Calculated properties

r2SCAN+rVV10 run on NH4HF2 (Pmna) finished: C44 = 16.1 GPa, C55 = 9.3 GPa, C66 = 9.4 GPa
r2SCAN run on Co3PdSb12 (R-3) finished: C15 = -3.4 GPa
HSE06 run on Na4AgVCl8 (Cmmm) finished: largest magnitude of the magnetisation integrated over one V-centred atomic sphere = 1.77 μB
r2SCAN run on TbErW2N6 (C2/c) finished: electron effective mass mn* (density of states) = 2.7 m₀, effective density of states in the conduction band at 300 K = 1.1e+20 cm⁻³, energy separation to the next conduction band = 0.00 eV, mh = 0.97 m₀, hole DOS effective mass = 1.2 m₀, effective density of states in the valence band at 300 K = 3.4e+19 cm⁻³